compound & space group & system & functional & remark & result & expt. \\
\hline
CoFe$_{2}$S$_{3}$ & Imm2 & (010) facet & r2SCAN & - & ionization energy 5.40 eV & - \\
LuBiCl$_{6}$ & R3 & - & r2SCAN & - & net moment 0.00 μB/atom & - \\
Y$_{2}$InB$_{2}$ & P-6m2 & - & r2SCAN & - & energy of formation -0.51 eV/atom & - \\
Ca5Ge3 & I4/mcm & - & PBEsol & - & density 3.27 g/cm³; energy above competing phases -3 meV/atom; states at Fermi level 0.44 per eV per atom & density = 3.16 g/cm³ (Cr5B3 type, single crystal, X-ray density) \\
Ti$_{3}$SnO$_{7}$ & P-1 & - & r2SCAN & - & volume 12.1 Å³/atom & - \\
Ba$_{2}$Te & Pnma & - & r2SCAN & - & net moment 0.00 μB/atom & - \\
HfBeSi & P-6m2 & - & r2SCAN+rVV10, from the Fermi surface & - & mean plasma frequency 2.71 eV & - \\
TbBiO$_{3}$ & R3c & (11-23) facet & r2SCAN & - & surface energy 1.08 J/m2 & - \\
RbZr$_{2}$N$_{3}$ & P-3m1 & temperature: 300, bands: hse06, carriers: electrons, doping: 19 & AMSET without the carriers' screening of phonons (r2SCAN's bands fitted to HSE06's, with spin-orbit coupling) & - & mobility of electrons at 300 K by AMSET 93 cm²/(V s); mobility of electrons at 300 K by AMSET along the second-best axis 89 cm²/(V s); share of polar phonons in the pure crystal's scattering of electrons at 300 K 97 %; rate at which polar phonons scatter electrons in the pure crystal at 300 K 36.4 per ps; mobility with 10¹⁹ electrons per cm³ at 300 K by AMSET 66 cm²/(V s); conductivity with 10¹⁹ electrons per cm³ at 300 K by AMSET 106 S/cm & - \\
ordered MgSe$_{0.75}$S$_{0.25}$ & R3m & - & TASK & - & calculated excess of the least direct gap over the band gap in TASK 0.61 eV & - \\
Tl$_{5}$Fe$_{8}$S$_{10}$ & I4/m & - & r2SCAN & the magnetic order is undecided & largest atomic moment 3.15 μB; magnetisation 0.02 T; lead of parallel spins over the best other order -160 meV per magnetic atom & - \\
hexagonal YInO$_{3}$ & P6$_{3}$cm & (21-30) facet & r2SCAN & - & surface energy 1.18 J/m2 & - \\